We ran optB88-vdW//r2SCAN+rVV10 on the reaction C2H3O2* → CH3* + CO2 at a full inhibitor layer of acetic acid (bound by AcOH → C2H3O2* + ½ H2; 7.2 per nm²) on clean Pt(111) (1.67 nm² supercell) (remark: r2SCAN+rVV10 missed its lab check on layers' densities and losses) and found that its ΔE_r (products adsorbed on the surface) is 0.20 eV, its energy of reaction to the separated products is 0.49 eV and its by-product desorption energy is 0.29 eV.